Simulation summary

B2 Be3 Li2 O8 Zn1 (P-4, no. 81) | DFT-r2SCAN | bulk modulus: 192 GPa